Calculated properties

InGaZnO4 (amorphous, low density, 5.24 g/cm³), metal with a share of the trapped electrons at an O vacancy holding one H (charge -1; with two electrons trapped on metals) by HSE06 on r2SCAN geometries (remark: such values missed their lab check; a learned potential made the glass; some sites may ionize in a larger cell; most sites are probably less stable than at charge +1) → mean absolute ⁷¹Ga NQCC (C_Q) across 11 sites where that atom is Ga 21.7 MHz, minimum absolute ⁷¹Ga quadrupolar coupling constant C_Q among 11 sites where that atom is Ga 8.6 MHz, ⁷¹Ga QCC magnitude (C_Q), max. of 11 sites where the metal is Ga 34.9 MHz, std. dev. (1σ) of abs(C_Q) for ⁷¹Ga over 11 sites where the atom is Ga 8.5 MHz